Simulation summary

At the r2SCAN+rVV10 level, Mo-site Bi in 2H-moly disulfide (remark: this charge state isn't settled) shows a distance between Bi and its nearest neighbor S in the -1 charge state of 2.61 angstrom and a Bi dopant offset from the lattice site at q = -1 of 0.09 angstrom.